* Gd6UO12 (R-3): LDA net magnetic moment 2.21 μB per atom
* NbMo3CN3 (P3m1): SevenNet-0 (machine-learned potential) bulk modulus 319 GPa
* Cr-Nb compound CrNb9 (P4/mmm): SevenNet-l3i5 (machine-learned potential) (remark: without LO-TO splitting) highest zone-center phonon frequency 234 cm⁻¹
* Sc-Au-Ga compound Sc2AuGa3 (P3m1): PET-MAD-S 1.6 (machine-learned potential) elastic constant C44 62.18 GPa, Poisson's ratio (Hill average) 0.257, longitudinal speed of sound in a polycrystal 4.586 km/s, transverse speed of sound in a polycrystal 2.622 km/s, elastic Debye temperature 329.1 K